Computed values

compound; symmetry; case; method; remark; result
reaction CH3OH* → CH3* + OH* on Rh(111) precovered with 1.9 (MeCp) per nm²; -; 1.57 nm² cell; optB88-vdW//rev-vdW-DF2; the same calculation in rev-vdW-DF2 missed its lab check on clean surfaces' barriers; "intrinsic activation energy of the surface step, from the adsorbed reactant 1.96 eV; reverse activation energy relative to the separately adsorbed products 2.20 eV; apparent activation energy relative to the gas-phase reactant 1.37 eV"
breaking of the Si-O bond in a cluster model of SiO2, Si(OH)F2-OSiH3, on reaction with H3PO4 in the aqueous phase; -; 4 further explicit waters, etchant at 1 mol/L, associative path; ωB97M-V/C-PCM//B3LYP-D4; this method missed its lab check; "free energy of the pre-reaction complex with respect to the isolated reactants at 25 °C 16.7 kJ/mol; ΔG‡(TS1) vs. separated reactants (Si–O formation, 25 °C) 32.3 kJ/mol; ΔG of the first intermediate (adduct) vs. separated reactants at 25 °C 15.4 kJ/mol; ΔG of the second intermediate vs. separated reactants (adduct, 25 °C) 43.1 kJ/mol; Gibbs energy ΔG of the Si–O bond-breaking transition state TS3 at 25 °C referenced to infinitely separated reactants 49.6 kJ/mol; free energy of the product complex with respect to the isolated reactants at 25 °C 46.9 kJ/mol"
cleavage by aqueous HF of the Si–N bond of SiF2-NH in cyclic SiF2NH(SiH2NH)3, a cluster model for silicon nitride; -; 3 further explicit waters, etchant at 1 mol/L, associative path; PBE0-D3(BJ)/SMD//B3LYP-D4; "this method missed its lab check; ωB97M-V's Si-N barriers are far below those from measured etch rates"; "largest free energy barrier at 25 °C measured from the reactants or any preceding minimum 36.2 kJ/mol; log10 of the per-bond transition state theory rate in s⁻¹ at 25 °C in 1 M etchant 6.5"
Si; -; Se_Si-Ga_Si associate, charge 0, spin 1/2, about C3v symmetry, nucleus: Si with 3 Si at 2.34 Å and 1 Se at 2.49 Å, with the most spin, mean of 3 alike; DD-PBE0 on HSE06 geometries; probably depends on the cell's size; ∫(ρ↑ − ρ↓) dV over the atom's Voronoi cell 0.103 electrons
ordered AlSb0.5As0.5; #115; point defect C_As, an ordered alloy, in the growth that favours it most, with chemical potentials relative to the elements of 0 eV for C and -0.82 eV for As; r²SCAN+rVV10 with HSE06 band edges + a hydrogenic model with r²SCAN's band mass; not checked against measurements; formation energy E_f of the defect with charge 0 for a Fermi level at the top of the valence band 2.07 eV
m-ZrO2; -; Ta_Zr-Mg_Zr associate, charge -2, spin 1/2, about C1 symmetry, nucleus: Zr with 7 O at 1.98 to 2.37 Å, 3.87 Å from the atom with the most spin; DD-PBE0 on HSE06 geometries; -; ∫(ρ↑ − ρ↓) dV over the atom's Voronoi cell 0.033 electrons
reaction CH3OH* + Cl* → CH3O* + HCl* on Ru(0001) precovered with 5.9 Cl per nm²; -; 1.02 nm² cell; RPBE//rev-vdW-DF2; not checked against measurements; energy of reaction with all species adsorbed separately 1.11 eV
α-Al2O3; R-3c; interstitial Mo, net spin 1 μB at charge -1 and 0 μB at charge -2; r²SCAN; "one charge is never the lowest (negative U); such values missed their lab check"; "structural relaxation energy of the q = -1 state from the atomic positions of the q = -2 state 1.08 eV; electron–phonon coupling strength (Huang–Rhys factor) in charge state -1, from the geometry of charge state -2 15; effective phonon frequency ħΩ for charge state -1 in the -1/-2 configuration coordinate diagram 59 meV; structural relaxation energy of the q = -2 state from the atomic positions of the q = -1 state 1.06 eV; electron–phonon coupling strength (Huang–Rhys factor) in charge state -2, from the geometry of charge state -1 15; effective phonon frequency ħΩ for charge state -2 in the -1/-2 configuration coordinate diagram 58 meV"
the reaction MoI4* + Si* → MoI3* + SiI* on Si-terminated Mo3Si(110) precovered with 8.9 Si per nm²; -; 1.35 nm² cell; r²SCAN+rVV10//rev-vdW-DF2; the same calculation in rev-vdW-DF2 missed its lab check on clean surfaces' barriers; ΔE‡ from the separately adsorbed reactants 0.73 eV
Si0.5Ge0.5(100)-(2×1):H surface (initially one H per dimer atom) with HF added at a coverage of 3.3 nm⁻²; -; recoil ejection of SiHF from the surface, kick along the outward normal to the group SiHF as a whole, which has 2 Si-Ge bonds to the surface and whose Si lies 3.13 Å below the highest atom, 1.22 nm² cell at 0 K; HSE06 on r²SCAN geometries; not checked against measurements; rigid separation energy of neutral SiHF from the surface (no atoms relaxed) 4.08 eV
the gas-phase ligand exchange Pt(CH3)2(CO)2 + GeH4 → PtH(CH3)(CO)2 + GeH3CH3; -; -; PW6B95-D3(BJ)//ωB97X-D3(BJ); not checked against measurements; enthalpy of reaction at 298 K -28.2 kJ/mol
Ca-doped Sr4Ti3O10 (Ruddlesden-Popper phase, 1 Sr replaced per 2 formula units); -; stress-free, space group P1; r²SCAN+rVV10; not checked against measurements; "O weight at the valence band maximum (VBM) 0.98; fractional contribution of titanium to the conduction band edge 0.95"